compound, symmetry, functional, configurational energy relative to the ordered Cmmm structure containing 67% unlike pairs [meV per atom]
HfTa2C, Amm2, SevenNet-l3i5 (machine-learned potential), 145.5